Calculated properties

When MgZn2Hg2Se2Te3 in P1 is calculated with DFT (PBEsol), the volume is 29.1 Å³/atom. When Mg9In4 in I4/m is calculated with optB88-vdW, the density of states within about 0.4 eV of the Fermi level is 0.381 states/eV per atom. We ran r2SCAN+D3(BJ) on Si4SOSe6 in Cm and found that its calculated band gap is 2.37 eV. We ran r2SCAN meta-GGA on P substituting for S (next to 2 Mo and 1 V) in V2TiMoS8 in Pmm2 (6.25% P) and found that its density of states within about 0.4 eV of the Fermi level is 0.399 states/eV per atom, its spin polarisation near the Fermi level is 17.97 %, its net spin moment of the cell is 3.977 μB and its largest spin moment on one atom is 0.944 μB. When a (1 0 1) slab of MgHf4In5 in P4/mmm (6.1 Å thick film) is calculated with r2SCAN meta-GGA, the surface energy is 1.46 J/m2. When a (0 1 0) slab of Ge5Si3C2 in Imm2 (7.3 Å thick film) is calculated with DFT (PBEsol), the work function is 4.69 eV. We ran DFT (PBEsol) on the (110) surface of TaPd in P4/nmm (4.6 Å film) and found that its density of states within about 0.2 eV of the Fermi level is 1.248 states/eV per atom. When a (1 1 0) slab of LaPt in Fm-3m (12.6 Å thick film) is calculated with rev-vdW-DF2, the surface energy is 1.19 J/m2. We ran DFT (PBEsol) on a (1 1 0) slab of Mn3Fe3Ni4 in P4/mmm (6.9 Å thick film) and found that its work function is 4.63 eV. When the Fe(Pt) defect in SnPtO4 in I41md (25% Fe-doped) is calculated with HSE06 hybrid DFT (remark: doubtful: the moment doesn't fit the electron count, so bands are partly filled on this k-mesh), the calculated widest gap near the Fermi level is 1.962 eV, the calculated gap between filled and empty levels is 0.000 eV, the net spin moment of the cell is 5.5 μB and the largest spin moment on one atom is 4.185 μB. We ran PET-OMat-S (machine-learned potential) on Ru3IrCo3 in P3m1 and found that its energy of formation is 0.08 eV/atom. We ran optB88-vdW on a neutral As vacancy (site 2 of 3) in InGa7P2As6 in Cmm2 (32-atom cell, from the pure elements) (remark: doubtful: it includes the strain energy of another functional's geometry) and found that its defect formation energy is 2.02 eV. We ran TM on the neutral V(Si) defect (site 2 of 6) in Si5C in P-4m2 (48-atom supercell) (remark: doubtful) and found that its density of states within about 0.4 eV of the Fermi level is 0.131 states/eV per atom. When Hg2MgBe2Se3Te2 in Cm is calculated with HSE06 hybrid DFT, the median energy of the optical transitions is 5.364 eV. When the neutral V(Sn) defect in YPdSn in P31m (27-atom supercell) is calculated with DFT (PBEsol), the density of states within about 0.4 eV of the Fermi level is 0.479 states/eV per atom. We ran r2SCAN meta-GGA on a (1 1 0) slab of TaRu3Al2 in P4/mmm (8.7 Å thick film) and found that its surface energy is 2.63 J/m2. When CaPtZnAl2 in I4mm is calculated with r2SCAN meta-GGA, the volume is 19.0 Å³/atom. When In substituting for Au in BaAuZn2Ge in I4mm (1 in 5) is calculated with r2SCAN meta-GGA, the substitution energy is 0.55 eV. We ran r2SCAN+SOC on Ba2CN2Br2 in C2/m and found that its calculated band gap is 4.31 eV. When Cu substituting for Ir in Mo3Ir in Pm-3n (1 in 8) is calculated with r2SCAN+SOC, the density of states within about 0.4 eV of the Fermi level is 0.973 states/eV per atom. We ran HSE06 hybrid DFT on a (1 1 0) slab of MgRuNiGa in F-43m (6.3 Å thick film) and found that its density of states within about 0.2 eV of the Fermi level is 0.514 states/eV per atom. When a (0 0 1) slab of InRhO3 in Pnma (5.3 Å thick film) is calculated with DFT (PBEsol) (remark: doubtful: the gap is so narrow that the bands may be crossed or inverted), the calculated band gap is 0.10 eV. We ran DFT (PBEsol) on CuBi2S4 in C2/m and found that its energy of formation is -0.30 eV/atom. We ran PET-OMAD-S+D3(BJ) (machine-learned potential) on CuAg3Cd2Si2S4Te4 in C2 and found that its shear modulus (Hill average) is 16.18 GPa, its Young's modulus (Hill average) is 44.56 GPa, its highest zone-centre vibration of the computed cell is 467.1 cm⁻¹, its energy of mixing from Cu2CdSiS2Te2 and Ag2CdSiS2Te2 in the Fmm2 structure is 2.472 meV/atom, its Poisson's ratio (Hill average) is 0.377 and its longitudinal speed of sound in a polycrystal is 3.811 km/s.